At the HSE06 (relaxed in HSE06) level, interstitial O in amorphous InGaZnO4 of low density (5.53 g/cm³) (at a site where it rests at charge 0 as a peroxide ion, with O bonded to Zn at 2.00 Å, Ga at 2.05 Å, In at 2.38 Å, and O bonded to Zn at 1.97 Å, Zn at 2.11 Å) (remark: a learned potential made the glass; not checked against measurements, and a related check on crystals missed; one site in one model; includes a lasting rearrangement of the glass) shows a transition level ε(1−/0) measured down from the CBM of 1.10 eV and a transition level ε(1−/0) measured from the VBM of 1.57 eV.

According to DD-PBE0, F on O's site in amorphous Ga-Zn oxide (Ga:Zn = 1:2) (at an O site originally bonded to Zn at 1.95 Å, Zn at 1.97 Å, Zn at 2.00 Å, Zn at 2.02 Å) (remark: a learned potential made the glass; not checked against measurements; one site in one model; one of its charges may have a lower form; includes a lasting rearrangement of the glass) has a transition level ε(1−/1+) measured down from the CBM of -0.56 eV.

According to HSE06 (relaxed in HSE06), F on O's site in amorphous Ga-Zn oxide (Ga:Zn = 1:1) (at an O site originally bonded to Ga at 1.86 Å, Ga at 1.87 Å, Zn at 1.93 Å) (remark: a learned potential made the glass; not checked against measurements; one site in one model; includes a lasting rearrangement of the glass) has a transition level ε(1−/1+) measured down from the CBM of -0.04 eV.